At the r2SCAN+rVV10 level, the ligand transfer O* + NbCl5 → O-NbCl4* + Cl*, which hands Cl to a top Zr atom (originally bonded to 6 O) on bare m-ZrO<sub>2</sub>(-111) surface (1.33 nm² cell) shows a Bader atomic charge of the reacting zirconium atom in the transition-state structure of 2.65 e, a Bader atomic charge of the reacting oxygen atom in the transition-state structure of -1.13 e, a Bader atomic charge of the reacting niobium atom in the transition-state structure of 2.53 e and a Bader atomic charge of the reacting chlorine atom in the transition-state structure of -0.68 e.